First-principles data

According to DFT (LDA), polar orthorhombic (Pca21) Hf0.5Zr0.5O2 with Sr on 6.25% of the cation sites and W on 6.25% of the cation sites (fully relaxed Hf14Zr14Sr2W2O64 supercell, one special quasi-random structure) has a mean static permittivity (at fixed strain) of 25.0, a static permittivity along the long axis a (at fixed strain) of 21.7, a static permittivity along b (at fixed strain) of 27.8 and a static permittivity along the polar axis c (at fixed strain) of 25.6. According to HSE06 on r2SCAN geometries, an O atom (bonded to 3 Ga; 3.94 Å from the defect) at interstitial H (charge +1; as a hydroxyl; nearest metals Ga at 2.5 Å, Ga at 2.6 Å, Ga at 2.6 Å, Ga at 3.1 Å and Ga at 3.2 Å) in amorphous In-Ga-Zn oxide (In:Ga:Zn = 1:4:1) (remark: such values missed their lab check; a learned potential made the glass) has a quadrupole coupling C_Q of ¹⁷O of 4.81 MHz. According to r2SCAN-D4//rev-vdW-DF2, solid Bi(C15H39N4Si3) (C15H39N4Si3 has SMILES C[Si](C)(C)[N-]CCN(CC[N-][Si](C)(C)C)CC[N-][Si](C)(C)C) (2 formula units per primitive cell of the R-3 molecular crystal) (remark: the same calculation in rev-vdW-DF2 missed its lab check on differences between like compounds) has a static sublimation energy (no vibrations) of 126.9 kJ/mol, a sublimation enthalpy at 298 K of 123.0 kJ/mol and a D4 dispersion part of the static sublimation energy of 93.0 kJ/mol. According to RPBE on r2SCAN+rVV10 geometries, Zr adatom on a free-standing 1H-WS2 monolayer with two neighbouring V_S2 column vacancies, top and bottom S missing in each (remark: the same calculation in r2SCAN+rVV10 missed its lab check) has an energy relative to the free atom (at the transition state for passing through) of -1.96 eV and an energy relative to an adatom on the pristine sheet (at the transition state for passing through) of -0.21 eV. According to DFT-PBEsol, cobalt (Co) (P63/mmc) ([0001] tensile test under a steady hydrostatic tensile preload of 2 GPa, otherwise free to deform, stress and strain zeroed after preloading) (remark: past the first instability in PBEsol) has a transverse strain (perpendicular to the load and to [2-1-10], at 27.5% tensile strain) of -3.2 %, a transverse strain (perpendicular to the load and to [2-1-10], at 30% tensile strain) of -3.4 % and a transverse strain (perpendicular to the load and to [2-1-10], at 32.5% tensile strain) of -3.5 %. At the LAK on r2SCAN geometries level, an O atom (bonded to 2 In and 2 Zn; 2.77 Å from the defect) at interstitial H (charge +1; as a hydroxyl; nearest metals Zn at 2.4 Å, Zn at 2.5 Å, Zn at 2.5 Å, In at 2.6 Å and Zn at 2.6 Å) in indium zinc oxide (amorphous, 1 In per 2 Zn) (remark: such values missed their lab check; a learned potential made the glass) shows a quadrupole coupling C_Q of ¹⁷O of 2.41 MHz. According to LAK on r2SCAN geometries, an O atom (bonded to 1 In, 2 Ga and 1 Zn; 3.58 Å from the defect) at an O vacancy (charge +2; the missing O was bonded to 3 Ga and 1 Zn; nearest metals Ga at 2.1 Å, Ga at 2.3 Å, Ga at 2.3 Å, Zn at 2.4 Å and Ga at 3.0 Å) in amorphous In-Ga-Zn-O (In:Ga:Zn = 1:3:2) (remark: such values missed their lab check; a learned potential made the glass) has a quadrupole coupling C_Q of ¹⁷O of 3.32 MHz. According to r2SCAN ΔSCF on r2SCAN+rVV10 geometries, a C atom (in C4H12NSi; bonded to 3 H and C; one of 2 alike) of the adsorbed product of the step O-H* + SiH2(NEt2)2 → O-SiH2(NEt2)* + HNEt2 on HfO2(-111) (monoclinic, hydroxylated, 2.3 terminal OH + 2.3 bridging OH + 2.3 H2O per nm²) (coverage 0.76 × 10¹⁴ cm⁻²) (remark: not checked against measurements; the product may have lower forms) has a core-level C 1s binding-energy shift (relative to C bonded to 3 H and C in gaseous SiH2(NEt2)2) of -0.44 eV, an initial-state part of the C 1s shift (relative to C bonded to 3 H and C in gaseous SiH2(NEt2)2) of 0.38 eV and a final-state (screening) part of the C 1s shift (relative to C bonded to 3 H and C in gaseous SiH2(NEt2)2) of -0.82 eV. At the DFT-PBEsol level, diffusion of the pair of substitutional Al and a vacancy on Ti sites along the Σ11 (113)[1-10] symmetric tilt grain boundary in rock-salt TiN (remark: not checked against measurements; not relaxed in its magnetic state) shows a segregation energy from the same defect in bulk TiN (negative if bound) of -0.86 eV. According to PBEsol ΔSCF on r2SCAN+rVV10 geometries, an N atom (in C2H6N; bonded to 2 C, and to 2 Ru of the surface) of the adsorbed product of the step Ta(NMe2)5 → Ta(NMe2)4* + NMe2* on uncovered (0001) face of ruthenium (coverage 0.99 × 10¹⁴ cm⁻²) (remark: not checked against measurements; the product may have lower forms) has a core-level N 1s binding-energy shift (relative to N bonded to 2 C and Ta in gaseous Ta(NMe2)5, a mean over 5 such atoms, after adding the adsorbate-free surface's work function) of 0.92 eV. At the binary-encounter-Bethe (BEB) theory on Hartree-Fock orbitals with an ωB97M-V threshold level, gaseous InMe(O2CH) (name: (formato)(methyl)indium) (remark: this method missed its lab check) shows a peak total electron-impact ionization cross section of 11.2 Å². According to DFT-r2SCAN, SiGe (F-43m) with Mg replacing 3.12% of the Si atoms (7.3×10²⁰ cm⁻³) (neutral dopants arranged periodically in an ordered alloy, fixed undoped r2SCAN cell, without spin-orbit interaction) (remark: the same calculation in HSE06 missed its lab check) has a theoretical change in the band gap (undoped host with as many holes in jellium) of 0.032 eV, an optical effective mass (undoped host with as many holes in jellium) of 0.349 m_e and a unscreened plasma energy (undoped host with as many holes in jellium) of 2.41 eV. According to HSE06 on r2SCAN+rVV10 geometries, wurtzite ZnO alloyed with Na and In at 8.33% and 8.33% of the cation sites, respectively (zero stress, single Zn40Na4In4O48 SQS, homogeneous polarization switching via the nonpolar h-BN-like phase) has a theoretical band gap (at the transition state) of 2.22 eV. At the DLPNO-CCSD(T)/CBS//B3LYP-D4 plus ωB97M-V/SMD solvation level, the cleavage of the In–P bond by aqueous OH⁻ in the In(OH)2(H2O)-PH2 cluster model of InP (2 more waters included explicitly, 1 mol dm⁻³ etchant, proceeds by hydrolysis) (remark: this method missed its lab check; includes the metal's uptake of water; the metal may hold too few waters) shows a Gibbs energy of the reactant complex relative to the separated reactants (25 °C) of -47.8 kJ/mol, a Gibbs energy of the first transition state relative to the separated reactants (In-P breaks, 25 °C) of 60.8 kJ/mol, a Gibbs energy of the intermediate relative to the separated reactants (with the bond broken and no new group other than water on the metal, 25 °C) of 46.4 kJ/mol, a Gibbs energy of the second transition state relative to the separated reactants (H transfer, 25 °C) of 54.3 kJ/mol and a Gibbs energy of the product complex relative to the separated reactants (25 °C) of -16.3 kJ/mol. At the r2SCAN on HSE06 geometries level, the W–La complex (W_Hf–La_Zr) in HZO (HfZrO4) (Pc) (polar orthorhombic phase, Hf and Zr in alternate (001) planes, charge -2, spin 3/2, about C1 symmetry, nucleus: W with 6 O at 2.05 to 2.21 Å, part of the defect and with the most spin) shows a net spin on the atom (in its Voronoi cell) of 2.079 electrons. According to PBEsol ΔSCF on r2SCAN+rVV10 geometries, an N atom (in C6H19N3OTa; bonded to 2 C and Ta; one of 3 alike) of the adsorbed product of the step O-Ta(NMe2)4* + H2O → O-Ta(NMe2)3(OH)* + HNMe2 (earlier: Ta(NMe2)5 binds at O-H and loses NMe2 as HNMe2) on amorphous Ta2O5 surface with OH at an areal density of 4.7 nm⁻² (coverage 0.79 × 10¹⁴ cm⁻²) (remark: its lab check passed, but had no case like this; one small patch, and a learned potential made the glass; the surface is metastable, as it has a lower form; the product may have lower forms) has a core-level N 1s binding energy (from the vacuum level of the adsorbate-free surface, calibrated to one measured line) of 403.01 eV.